Computed values

Hg2GeSiP4 (I-4, no. 82), p-type conduction; HSE06+SOC; 900 K Seebeck coefficient when doped to 1e+18 carriers per cubic centimeter 670 μV K⁻¹; 900 K Seebeck coefficient when doped to 1e+19 carriers per cubic centimeter 473 μV K⁻¹; 900 K Seebeck coefficient when doped to 1e+20 carriers per cubic centimeter 286 μV K⁻¹; 900 K Seebeck coefficient when doped to 1e+21 carriers per cubic centimeter 134 μV K⁻¹
PdGa5 (I4/mcm, no. 140); DFT-r2SCAN; rms vibrational amplitude of palladium in the c direction at 298 K 0.083 Å; rms displacement of Pd perpendicular to c at 298 K 0.089 Å; rms vibrational amplitude of gallium in the c direction at 298 K 0.113 Å; rms displacement of Ga perpendicular to c at 298 K 0.128 Å